Computed values

According to r2SCAN+rVV10, Hg2PaCl5 in I4/mmm has an E_form of -1.55 eV/atom.